transition-state theory on rev-vdW-DF2//r²SCAN+rVV10 predicts that the reaction RuO4 → RuO3* + O* at a full inhibitor layer of acetylacetone (enol) (bound by Hacac → C5H7O2* + ½ H2; 3.4 per nm²), less one molecule per cell, on bare TiN(100) slab (1.78 nm² cell, gas at 10 Pa) (remark: not checked against measurements; from a constrained structure, not a true saddle; its electronic state is in doubt; other bonds change too; with estimated vibrations) has a log10 of the net rate per site in s⁻¹, ignoring competing reactions (150 °C) of 4.3, a log10 of the net rate per site in s⁻¹, ignoring competing reactions (250 °C) of 4.3 and a log10 of the net rate per site in s⁻¹, ignoring competing reactions (350 °C) of 4.2.
transition-state theory on ωB97M-V//r²SCAN+rVV10 gives the reaction HfI4 → HfI4* (between the inhibitors) at a full inhibitor layer of (dimethylamino)trimethylsilane (bound by SiMe3(NMe2) + H* → SiC3H9* + C2H7N; 2.5 per nm²), less one molecule per cell, on a-HfO₂ slab with 6.7 surface OH per nm² (1.19 nm² cell, gas at 10 Pa) (remark: not checked against measurements; a higher saddle may lie on the way; a lower path may exist; from a constrained structure, not a true saddle; one patch of a glass that a learned potential made; the product can fall back, so it assumes a further step that takes 1 s; the top may be a constrained point on the way into the layer; with estimated vibrations) a log10 of the net rate per site in s⁻¹, ignoring competing reactions (150 °C) of -1.0, a log10 of the net rate per site in s⁻¹, ignoring competing reactions (250 °C) of 1.8 and a log10 of the net rate per site in s⁻¹, ignoring competing reactions (350 °C) of 2.7.
transition-state theory on optB88-vdW//r²SCAN+rVV10 predicts that the reaction Mo(CO)6 → Mo(CO)5* + CO* at a full inhibitor layer of 2,2,6,6-tetramethyl-3,5-heptanedione (enol) (bound by Hthd → C11H19O2* + ½ H2; 1.3 per nm²) on clean W(110) surface (1.48 nm² cell, gas at 10 Pa) (remark: not checked against measurements; from a constrained structure, not a true saddle; its electronic state is in doubt; the rate leaves out the wait in a deeper state, so may be far too fast; the top may be a constrained point on the way into the layer; with estimated vibrations) has a log10 of the net rate per site in s⁻¹, ignoring competing reactions (150 °C) of -10.7, a log10 of the net rate per site in s⁻¹, ignoring competing reactions (250 °C) of -9.1 and a log10 of the net rate per site in s⁻¹, ignoring competing reactions (350 °C) of -8.0.
transition-state theory on optB88-vdW//r²SCAN+rVV10 predicts that the reaction Ru(cymene)(chd) → C16H21Ru* + H* (by C-H scission; Ru(cymene)(chd) = (1,3-cyclohexadiene)(p-cymene)ruthenium) on amorphous WO₃ slab with a surface OH density of 4.1 per nm², modeling the native oxide on tungsten (1.46 nm² cell, gas at 10 Pa) (remark: r2SCAN+rVV10 missed its lab check on sticking probabilities; a lower path may exist; an electron probably moves on adsorption; one patch of a glass that a learned potential made; the adsorbed molecule is an ion; the product can fall back, so it assumes a further step that takes 1 s; with estimated vibrations) has a log10 of the net rate per site in s⁻¹, ignoring competing reactions (150 °C) of -16.3, a log10 of the net rate per site in s⁻¹, ignoring competing reactions (250 °C) of -15.0, a log10 of the net rate per site in s⁻¹, ignoring competing reactions (350 °C) of -15.2 and a log10 of the net rate per site in s⁻¹, ignoring competing reactions (450 °C) of -15.2.
transition-state theory on optB88-vdW//r²SCAN+rVV10 predicts that the reaction Mo(NMe2)4 → C8H23MoN4* + H* (by C-H scission; Mo(NMe2)4 = tetrakis(dimethylamido)molybdenum) at a full inhibitor layer of butanethiol (bound by BuSH → C4H9S* + ½ H2; 5.9 per nm²) on clean Mo(110) surface (1.54 nm² cell, gas at 10 Pa) (remark: not checked against measurements; a structure isn't fully relaxed; from a constrained structure, not a true saddle; its electronic state is in doubt; the final products' energy is unknown; the inhibitors move aside, over an unknown barrier; with estimated vibrations) has a log10 of the net rate per site in s⁻¹, ignoring competing reactions (150 °C) of -82.5, a log10 of the net rate per site in s⁻¹, ignoring competing reactions (250 °C) of -67.8 and a log10 of the net rate per site in s⁻¹, ignoring competing reactions (350 °C) of -57.7.
transition-state theory on ωB97M-V//r²SCAN+rVV10 predicts that the reaction CH3O3S* + H2O → MeSO3H + OH* at a full inhibitor layer of methanesulfonic acid (bound by MeSO3H + OH* → CH3SO3* + H2O; 3.4 per nm²) on a-SiO₂ slab with 4.1 surface OH per nm² (1.45 nm² cell, gas at 10 Pa) (remark: r2SCAN+rVV10 missed its lab check on layers' densities and losses; one patch of a glass that a learned potential made; the loss may only thin the layer; the slab has a lower form) has a log10 of the net rate per site in s⁻¹, ignoring competing reactions (150 °C) of -4.6, a log10 of the net rate per site in s⁻¹, ignoring competing reactions (250 °C) of -3.8, a log10 of the net rate per site in s⁻¹, ignoring competing reactions (350 °C) of -3.2 and a log10 of the net rate per site in s⁻¹, ignoring competing reactions (450 °C) of -2.7.
transition-state theory on optB88-vdW//r²SCAN+rVV10 predicts that the reaction N-H* + WCl5 → N-WCl4* + HCl on amorphous Si₃N₄ with 4.3×10¹⁴ cm⁻² NH₂ and 4.3×10¹⁴ cm⁻² NH (1.16 nm² cell, gas at 10 Pa) (remark: r2SCAN+rVV10 missed its lab check on sticking probabilities; includes a surface proton's move; its edge-sharing tetrahedra may be unusually reactive; one patch of a glass that a learned potential made; other bonds change too; the slab has a lower form) has a log10 of the net rate per site in s⁻¹, ignoring competing reactions (150 °C) of 3.8, a log10 of the net rate per site in s⁻¹, ignoring competing reactions (250 °C) of 4.1, a log10 of the net rate per site in s⁻¹, ignoring competing reactions (350 °C) of 4.0 and a log10 of the net rate per site in s⁻¹, ignoring competing reactions (450 °C) of 4.0.
transition-state theory on HSE06-D3(BJ)//r²SCAN+rVV10 gives the reaction O-[C3H9Si]* + HfCl4 → O-HfCl3* + [C3H9Si]Cl at a full inhibitor layer of (dimethylamino)trimethylsilane (bound by SiMe3(NMe2) + H* → SiC3H9* + C2H7N; 3.4 per nm²), less one molecule per cell, on a-TiO₂ slab with 4.1 surface OH per nm² (1.46 nm² cell, gas at 10 Pa) (remark: not checked against measurements; one patch of a glass that a learned potential made; with estimated vibrations) a log10 of the net rate per site in s⁻¹, ignoring competing reactions (150 °C) of -8.5, a log10 of the net rate per site in s⁻¹, ignoring competing reactions (250 °C) of -4.4 and a log10 of the net rate per site in s⁻¹, ignoring competing reactions (350 °C) of -1.6.
transition-state theory on rev-vdW-DF2//r²SCAN+rVV10 gives the reaction HfCp2Me2 → C12H15Hf* + H* (by C-H scission; HfCp2Me2 = bis(cyclopentadienyl)dimethylhafnium) on clean Ru(0001) surface (1.01 nm² cell, gas at 10 Pa) (remark: this method missed its lab check on sticking probabilities; a lower path may exist; assumes that the H is carried off; with estimated vibrations) a log10 of the net rate per site in s⁻¹, ignoring competing reactions (150 °C) of 4.1, a log10 of the net rate per site in s⁻¹, ignoring competing reactions (250 °C) of 4.1, a log10 of the net rate per site in s⁻¹, ignoring competing reactions (350 °C) of 4.1 and a log10 of the net rate per site in s⁻¹, ignoring competing reactions (450 °C) of 4.0.
transition-state theory on optB88-vdW//r²SCAN+rVV10 gives the reaction O-H* + Hf(NEtMe)4 → O-Hf(NEtMe)3* + HNEtMe (Hf(NEtMe)4 = tetrakis(ethylmethylamido)hafnium) on monoclinic ZrO₂(-111), hydroxylated (4.5 bridging OH per nm²) (1.33 nm² cell, gas at 10 Pa) (remark: r2SCAN+rVV10 missed its lab check on sticking probabilities; includes a rearrangement of the surface; with estimated vibrations) a log10 of the net rate per site in s⁻¹, ignoring competing reactions (150 °C) of 4.1, a log10 of the net rate per site in s⁻¹, ignoring competing reactions (250 °C) of 4.1, a log10 of the net rate per site in s⁻¹, ignoring competing reactions (350 °C) of 4.0 and a log10 of the net rate per site in s⁻¹, ignoring competing reactions (450 °C) of 4.0.
transition-state theory on optB88-vdW//r²SCAN+rVV10 gives the reaction RuO4 → RuO4* (between the inhibitors) at a full inhibitor layer of benzenethiol (bound by PhSH → C6H5S* + ½ H2; 5.4 per nm²), less one molecule per cell, on clean Cu(111) surface (1.48 nm² cell, gas at 10 Pa) (remark: not checked against measurements; from a constrained structure, not a true saddle; the adsorbed precursor is ionized, so this holds only at about one per cell; the inhibitors move aside, over an unknown barrier; the top may be a constrained point on the way into the layer; with estimated vibrations) a log10 of the net rate per site in s⁻¹, ignoring competing reactions (150 °C) of -1.3, a log10 of the net rate per site in s⁻¹, ignoring competing reactions (250 °C) of -0.9 and a log10 of the net rate per site in s⁻¹, ignoring competing reactions (350 °C) of -0.7.
transition-state theory on ωB97M-V//r²SCAN+rVV10 gives the reaction AsH3 → AsH2* + H* (with the H going to the surface's N or O, opening one of the surface's Si-N bonds) on amorphous Si2N2O with 1.7 NH2, 3.4 OH and 3.4 NH per nm² (1.18 nm² cell, gas at 10 Pa) (remark: r2SCAN+rVV10 missed its lab check on sticking probabilities; its edge-sharing tetrahedra may be unusually reactive; one patch of a glass that a learned potential made; the product can fall back, so it assumes a further step that takes 1 s; the slab has a lower form) a log10 of the net rate per site in s⁻¹, ignoring competing reactions (150 °C) of -19.1, a log10 of the net rate per site in s⁻¹, ignoring competing reactions (250 °C) of -15.3, a log10 of the net rate per site in s⁻¹, ignoring competing reactions (350 °C) of -12.8 and a log10 of the net rate per site in s⁻¹, ignoring competing reactions (450 °C) of -11.9.
transition-state theory on rev-vdW-DF2//r²SCAN+rVV10 predicts that the reaction [C4H12NSi]* + Mo(CO)6 → [C4H12NSi]Mo(CO)5* + CO at a full inhibitor layer of bis(dimethylamino)dimethylsilane (bound by SiMe2(NMe2)2 + H* → SiC4H12N* + C2H7N; 1.8 per nm²), less one molecule per cell, on a-Al₂O₃ slab with 7.2 surface OH per nm² (1.11 nm² cell, gas at 10 Pa) (remark: not checked against measurements; one patch of a glass that a learned potential made; the slab has a lower form; with estimated vibrations) has a log10 of the net rate per site in s⁻¹, ignoring competing reactions (150 °C) of -13.2, a log10 of the net rate per site in s⁻¹, ignoring competing reactions (250 °C) of -10.7 and a log10 of the net rate per site in s⁻¹, ignoring competing reactions (350 °C) of -9.1.
transition-state theory on optB88-vdW//r²SCAN+rVV10 predicts that the reaction [C2H3O2]* + Ru(EtCp)2 → EtCp* + [C2H3O2]Ru(EtCp)* (Ru(EtCp)2 = bis(ethylcyclopentadienyl)ruthenium) at a full inhibitor layer of acetic acid (bound by AcOH + OH* → C2H3O2* + H2O; 5.6 per nm²), less one molecule per cell, on Cu₂O(100) model of the Cu native oxide, with 5.6 bridging OH sites per nm² (1.43 nm² cell, gas at 10 Pa) (remark: not checked against measurements; from a constrained structure, not a true saddle; the constraint may raise the top; the product can fall back, so it assumes a further step that takes 1 s; with estimated vibrations) has a log10 of the net rate per site in s⁻¹, ignoring competing reactions (150 °C) of -38.4, a log10 of the net rate per site in s⁻¹, ignoring competing reactions (250 °C) of -33.9 and a log10 of the net rate per site in s⁻¹, ignoring competing reactions (350 °C) of -30.8.
transition-state theory on r²SCAN+rVV10 gives the reaction O-H* + RuCp2 → O-Ru(C5H5)* + CpH (RuCp2 = bis(cyclopentadienyl)ruthenium) on a-Ta₂O₅ slab with 4.7 surface OH per nm² (1.27 nm² cell, gas at 10 Pa) (remark: this method missed its lab check on sticking probabilities; one patch of a glass that a learned potential made; the slab has a lower form) a log10 of the net rate per site in s⁻¹, ignoring competing reactions (150 °C) of -9.9, a log10 of the net rate per site in s⁻¹, ignoring competing reactions (250 °C) of -7.0, a log10 of the net rate per site in s⁻¹, ignoring competing reactions (350 °C) of -5.2 and a log10 of the net rate per site in s⁻¹, ignoring competing reactions (450 °C) of -3.9.
transition-state theory on r²SCAN+rVV10 gives the reaction Ru(tmm)(CO)3 → Ru(tmm)(CO)2* + CO* (Ru(tmm)(CO)3 = tricarbonyl(trimethylenemethane)ruthenium) at a full inhibitor layer of butanethiol (bound by BuSH → C4H9S* + ½ H2; 5.4 per nm²), less one molecule per cell, on clean Pt(111) surface (1.67 nm² cell, gas at 10 Pa) (remark: not checked against measurements; a higher saddle may lie on the way; from a constrained structure, not a true saddle; the product can fall back, so it assumes a further step that takes 1 s; with estimated vibrations) a log10 of the net rate per site in s⁻¹, ignoring competing reactions (150 °C) of -11.4, a log10 of the net rate per site in s⁻¹, ignoring competing reactions (250 °C) of -11.8 and a log10 of the net rate per site in s⁻¹, ignoring competing reactions (350 °C) of -12.1.
transition-state theory on optB88-vdW//r²SCAN+rVV10 predicts that the reaction [C4H9S]* + HfCl4 → Cl* + [C4H9S]HfCl3 at a full inhibitor layer of butanethiol (bound by BuSH → C4H9S* + H*; 5.1 per nm²), less one molecule per cell, on pristine C54-TiSi₂(001) (1.57 nm² cell, gas at 10 Pa) (remark: not checked against measurements; from a constrained structure, not a true saddle; the products lie above the transition state; the separated products may be too high; the slab has a lower form; the top may be a constrained point on the way into the layer; with estimated vibrations) has a log10 of the net rate per site in s⁻¹, ignoring competing reactions (150 °C) of -12.5, a log10 of the net rate per site in s⁻¹, ignoring competing reactions (250 °C) of -8.9 and a log10 of the net rate per site in s⁻¹, ignoring competing reactions (350 °C) of -6.4.